Formula  Space group  Case  Functional  Substitution energy [eV]
Ta2NbCN2  P3m1  substitutional B on the N site (next to 6 Ta), site fraction 1/8  HSE06  3.69